DFT results

compound  system  method  d(Se–C) [Å]
gaseous SeMe⁻  singlet, anion of: methylselenium  ωB97X-D3(BJ)  1.971